monoclinic Cd3Zn2STe4 in Cm, #8, at 1 GPa by PBEsol -> electron effective mass 0.08 m_e
tetragonal YbBiO4 in I4_1/amd, #141 by mBJ -> electron effective mass 0.37 m_e
orthorhombic BAl6P2As5 in Imm2, #44, (001)-plane biaxial strain: +1% by PBEsol -> electron effective mass 0.33 m_e
anticotunnite lithium oxide, -1.5% uniaxial strain parallel to [001] by r²SCAN-L (remark: doubtful: the differences between the cells may be largely numerical noise or rounding) -> electron effective mass 0.79 m_e